{"compound": "KCuTiN₂", "space_group": "P4̄m2, #115", "system": "K-site Sr, 16.7% Sr-doped", "method": "DFT (PBEsol)", "calculated widest gap near the Fermi level [eV]": 0.940, "calculated gap between filled and empty levels [eV]": 0.000}
{"compound": "ordered ZnS₀.₅Se₀.₅(112̄0) slab", "space_group": "R3m, #160", "system": "film thickness 5.8 Å", "method": "HSE06@PBE", "electron affinity [eV]": 3.39}
{"compound": "cubic PdS₂", "method": "MACE-MPA-0 (machine-learned potential)", "formation energy [eV/atom]": -0.20, "measured": "PdS2 (Pbca): formation enthalpy = -81.2 kJ/mol (298 K)"}
{"compound": "TiMo", "space_group": "Cmmm", "system": "neutral Mo vacancy, 32-atom cell", "method": "r2SCAN+D3(BJ)-ATM", "density of states within about 0.4 eV of the Fermi level [states/eV per atom]": 1.139}
{"compound": "NaSn₂As₂(112̄0) slab", "space_group": "R3̄m, #166", "system": "film thickness 8.1 Å", "method": "DFT (PBEsol)", "density of states within about 0.2 eV of the Fermi level [states/eV per atom]": 0.595}
{"compound": "ordered Sr₀.₅Ca₀.₅H₂", "space_group": "Pmn2₁, #31", "method": "optB88-vdW", "remark": "doubtful: it includes the strain energy of another functional's geometry", "formation energy [eV/atom]": -0.79}
{"compound": "ordered Ta₀.₇₅Nb₀.₂₅C", "space_group": "P6̄m2, #187", "system": "C-site O (next to 5 Ta), substituted fraction x = 1/16", "method": "DFT-LDA", "density of states within about 0.4 eV of the Fermi level [states/eV per atom]": 0.437}
{"compound": "PdAuSn₈", "space_group": "C2, #5", "system": "neutral Sn monovacancy (site 2 of 2), vs. pure elements, 30 atoms/cell", "method": "r2SCAN meta-GGA", "remark": "doubtful: it includes the strain energy of another functional's geometry", "formation energy [eV]": 0.73}
{"compound": "AlB2-type CrB₂", "space_group": "P6/mmm, #191", "system": "neutral B monovacancy, 24-atom supercell, B-rich conditions", "method": "DFT (PBE)", "remark": "doubtful: it includes the strain energy of another functional's geometry", "formation energy [eV]": -0.02}
{"compound": "ordered Ge₀.₃₇₅Si₀.₆₂₅", "space_group": "Amm2, #38", "system": "neutral Ge self-interstitial, 32-atom supercell, Si-rich conditions", "method": "PET-OMat-S (machine-learned potential)", "formation energy [eV]": 3.42}
{"compound": "TlBiTe₂", "system": "(11-20) film, ~11 Å thick, outermost Bi replaced by Sb", "method": "r2SCAN+rVV10", "ionization potential [eV]": 4.52}
{"compound": "MgAl2SiO6", "space_group": "P-3m1", "system": "neutral Mg-on-Al antisite, 40-atom cell", "method": "PBE+D3(BJ)", "calculated widest gap near the Fermi level [eV]": 1.998, "calculated gap between filled and empty levels [eV]": 0.000}